DFT results

Within at 0 K, r²SCAN, WO3 [R3] is found to have a maximum clamped Pockels coefficient r^S of 55.76 pm/V, a max. n³r^S of 678.1 pm/V and a best-direction ratio of clamped n³r to the dielectric constant along the field of 21.32 pm/V.
Within rev-vdW-DF2, Na₂K₄O [I4/mmm] is found to have a ΔEf of -0.5 eV atom⁻¹.
Ba₃Tl₂I₈ [P1] was studied in DD-r²SCANH with spin-orbit coupling, where its DD-r²SCANH direct–fundamental gap difference Eg,dir − Eg equals 0.07 eV.
Within PET-MAD, harmonic, on a structure that the potential relaxed and DFT didn't, Zn₃Ag₂Y [P6/mmm] (element: Y) is found to have a one-dimensional root-mean-square displacement of yttrium at 298 K (MLIP) of 0.106 Å.
RbZnF3 [P63/mmc] was studied in r²SCAN, where its computed E_gap equals 5.5 eV.
In the lab, NbSb2 (C2/m) shows a density of 8.22 g/cm³ (monoclinic). Within r²SCAN+rVV10, niobium diantimonide [C2/m] is found to have a ρ of 8.22 g/cm^3, an energy relative to competing phases of -115 meV per atom, an atomization energy per atom of 4.46 eV atom⁻¹ and an electronic DOS g(EF) of 0.12 per eV per atom.
Measurements on GaN (F-43m) find an electron mobility of 760 cm²/(V s) (β, 300 K). Within AMSET (r²SCAN's bands fitted to HSE06's, with spin-orbit coupling), zinc-blende gallium nitride [F4̄3m] (temperature: 300, bands: hse06, carriers: electrons, doping: 19) is found to have an AMSET-calculated electron mobility μe at 300 K of 1712 cm2/V·s, an electron drift mobility along the second-best axis at T = 300 K from AMSET of 1712 cm2/V·s, a relative contribution of polar optical phonons to electron scattering in the pure crystal at 300 K of 84 %, a 1/τ_POP (electrons, pure crystal, 300 K) of 4.3 per ps, a μn from AMSET at 300 K and 10¹⁹ electrons/cm³ of 336 cm2/V·s and a σ (AMSET, ne = 10¹⁹ cm⁻³, T = 300 K) of 538 S/cm.
In₄Mg₅Li₆Cl₂₀ [C2/m] was studied in r²SCAN+rVV10, where its ρ equals 2.91 g/cm^3, its energy relative to competing phases equals 24 meV per atom and its atomization energy per atom equals 3.48 eV atom⁻¹.
Within r²SCAN+rVV10, Li3Cd2Cl7 [P-1] is found to have a net spin moment of 0.0 Bohr magnetons per atom.
PaH₂ [Fm3̄m] was studied in r²SCAN, where its net spin moment equals 0.0 Bohr magnetons per atom.
calcium niobium oxynitride [Cc] was studied in r²SCAN, where its polar well depth equals 29.1 meV per atom and its energy barrier for polarization reversal equals 29.1 meV per atom.
Within an optimally tuned hybrid with spin-orbit coupling, TlSnBrF2 [Ima2] is found to have a computed E_gap of 4.1 eV.
Within HSE06, chalcopyrite NaPN₂ is found to have a net spin moment of 0.0 Bohr magnetons per atom.
Within r²SCAN+rVV10, Cs2AgBiBr6 [Fm-3m] is found to have a min. optical phonon freq. (Γ point) of -15 cm⁻¹ and a highest phonon frequency at Γ with the non-analytical term correction of 183 cm⁻¹.
Within r²SCAN, Pd4PtInP [P4/mmm] is found to have a net spin moment of 0.0 Bohr magnetons per atom.
Within r²SCAN, TaHfTe [P4/nmm] is found to have a spin polarization of the current (negative for minority spin) of 0.0 %, a minimum directional plasma frequency of 1.64 eV, a largest principal plasma frequency of 3.54 eV, a ρ × λ of 21.1 10⁻¹⁶ Ω m², a best-axis resistivity scaling figure of merit ρ0 × λ of 15.7 10⁻¹⁶ Ω m² and a product of bulk resistivity and mean free path along the least favourable axis of 67.9 10⁻¹⁶ Ω m².